Calculated properties

monoclinic HfO2, Ti-O pair (Ti_Hf–O_i), charge -1, spin 1/2, about C1 symmetry, nucleus: Ti with 7 O at 1.86 to 2.52 Å, part of the defect, 3.61 Å from the atom with the most spin | HSE06 (remark: transition-metal guests' couplings missed their lab check; this charge is never the stable one) | principal value of A(⁴⁷Ti) with the smallest magnitude: 0.00 MHz | principal titanium-47 hyperfine parameter of intermediate magnitude: -0.09 MHz | ⁴⁷Ti principal hyperfine coupling constant (largest in magnitude): -0.26 MHz | core spin-polarisation contribution to the ⁴⁷Ti Fermi contact term: -0.08 MHz
4H-SiC, As-Ti pair (AsSi–TiSi), 4H polytype, charge 0, spin 1/2, on the hexagonal site of Si and the quasi-cubic site of Si, about Cs symmetry, nucleus: Ti with 4 C at 2.01 to 2.13 Å, part of the defect and with the most spin | HSE06 (remark: transition-metal guests' couplings missed their lab check; much of the isotropic part may be the PAW potential's error; the orbital term is left out, and may be large) | principal value of A(⁴⁷Ti) with the smallest magnitude: 8.91 MHz | principal titanium-47 hyperfine parameter of intermediate magnitude: 24.6 MHz | ⁴⁷Ti principal hyperfine coupling constant (largest in magnitude): 54.4 MHz | core spin-polarisation contribution to the ⁴⁷Ti Fermi contact term: 47.0 MHz